amorphous SiO2 with 4.1 OH/nm², tetrakis(dimethylamido)zirconium adsorbed on a full inhibitor layer of bis(dimethylamino)dimethylsilane (bound by SiMe2(NMe2)2 + H* → SiC4H12N* + C2H7N; 2.1 per nm²), less one molecule per cell,, cell footprint 1.45 nm² / transition-state theory on r²SCAN+rVV10 (remark: not checked against measurements; one patch of a glass that a learned potential made; the reference layer relaxed to a lower form; the slab has a lower form; with estimated vibrations) / Arrhenius activation energy of molecular desorption at 250 °C: 0.66 eV / log10 of the desorption prefactor of the molecularly adsorbed species in s⁻¹ at 250 °C: 19.0 / log10(k_des/s⁻¹) for molecular desorption at 150 °C: 11.1 / log10(k_des/s⁻¹) for molecular desorption at 250 °C: 12.6